crystal  system  method  remark  electron affinity [eV]
Al₂SSe  2D sheet, +2% in-plane biaxial strain  LDA  -  4.24
InS  2D sheet  PBEsol  -  4.51
MoS2  sheet  LDA  -  4.16
Bi₂GeSe₂Te₂  2D sheet  LDA  doubtful  5.54
WMoSe3Te  sheet, +0.75% uniaxial strain along a shortest lattice vector  PBE  doubtful  3.99
MoSeTe  2D sheet  r²SCAN  doubtful  3.41
AsCd₂I  2D sheet  HSE06@PBE  doubtful  3.69
BiSb₅Te₉  2D sheet, uniaxial ε = +0.5% along the shortest lattice translation  PBE  -  4.43
SSeSn₂  2D sheet, in the Ge₂SeS lattice  PBE  -  2.98
HfSe₄Zr  2D sheet, +2% in-plane biaxial strain  r²SCAN  -  5.05
Ga₂SSe  2D sheet  PBE0@PBE  doubtful  3.47
Ge₂SbScSe₅  2D sheet, -2% in-plane biaxial strain  HSE06  doubtful  3.76